Computed values

NbMo3S6Se2 (space group Pm) by HSE06+D3(BJ) => mean density of states in a window of roughly ±0.4 eV centred on EF 0.226 states/eV per atom
intermetallic Y2Au2Pb (space group P42/mnm), Sb substitutional on Pb, substituted fraction x = 1/8 by r2SCAN => mean density of states in a window of roughly ±0.4 eV centred on EF 0.432 states/eV per atom
zirconium cobalt germanide Zr4Co7Ge6 (space group Im-3m) by PBEsol => mean density of states in a window of roughly ±0.4 eV centred on EF 0.557 states/eV per atom
L12 FePd3, Mo substitutional on Fe, substituted fraction x = 1/8 by r2SCAN => mean density of states in a window of roughly ±0.4 eV centred on EF 0.713 states/eV per atom, degree of spin polarisation around EF -39.97 %, highest spin moment of any atom 3.646 Bohr magnetons